- LaSiGeNbO8 [I-4m2]: HSEsol (remark: doubtful: it includes the strain energy of another functional's geometry) LaSi2NbO8–LaGe2NbO8 mixing energy (I-4m2 endmembers as reference) -11.30 meV atom⁻¹